Simulation summary

Ti(CH3CH(CH3)O) surface species on Ti5Si3(0001) whose outermost layer consists of Si and Ti atoms | r2SCAN+rVV10//rev-vdW-DF2 (remark: the same calculation in rev-vdW-DF2 missed its lab check; run without spin, with rev-vdW-DF2's change with spin added; the program warned about an electronic state) | energy of formation from Ti(s), CH4(g), H2O(g) and H2(g) -0.11 eV